compound & symmetry & method & energy spacing of the two uppermost valence bands [eV] \\
\hline
Na2HgZnBr6 & R32 & r2SCAN+rVV10 & 0.00 \\
C5H11IN2OS & P-1 & r2SCAN+rVV10 & 0.10 \\
Tl3Cd2F7 & I4/mmm & r²SCAN & 0.02 \\
CoAsP & P21/c & r²SCAN & 0.44 \\
Ca$_2$SiS$_8$O$_{28}$ & #14 & r²SCAN & 0.00 \\
C$_{10}$H$_{10}$Cl$_2$N$_2$Si & #2 & r2SCAN+rVV10 & 0.05 \\
Bi$_6$TiV$_2$O$_{16}$ & #5 & r²SCAN & 0.07 \\
MgNb$_2$Co$_3$Bi$_3$ & #9 & r²SCAN & 0.02 \\
RbInICl & R3m & r2SCAN+rVV10 & 0.96 \\
FrPaS3 & Pm-3m & r2SCAN+rVV10 & 0.00 \\
Cs$_2$TiBr$_4$F$_2$ & #12 & r2SCAN+rVV10 & 0.00 \\
LaOS & #64 & r²SCAN & 1.20 \\
AgAlSeS & I212121 & r²SCAN & 0.12 \\
C7H7Br & P21 & r2SCAN+rVV10 & 0.00 \\
Na$_2$BaCaBr$_6$ & #146 & r2SCAN+rVV10 & 0.01 \\
GaGeS & R-3m & r2SCAN+rVV10 & 0.00 \\
C11H8Cl2N2OS & P-1 & r2SCAN+rVV10 & 0.08 \\
Ca4Cu3Zn2As5 & P63/mmc & r²SCAN & 0.00 \\
NaNbO2 & P63/mmc & r²SCAN & 0.23 \\
NaLiPo & #129 & r2SCAN+rVV10 & 0.00 \\
RbNTeO$_3$F$_4$ & #2 & r²SCAN & 0.00 \\
Hf$_3$ZrO$_8$ & #1 & r²SCAN & 0.05 \\
RbLiMgSe$_2$ & #12 & r2SCAN+rVV10 & 0.00 \\
K$_5$NaCl$_6$ & #12 & r2SCAN+rVV10 & 0.00 \\